First-principles data

tetragonal MoAu3 in I4/mmm
functional: LDA
density of states N(E) averaged over approximately EF ± 0.4 eV: 0.939 states/eV per atom
spin polarisation in the vicinity of the Fermi level: 11.13 %
largest local spin magnetic moment μ_spin: 0.520 μB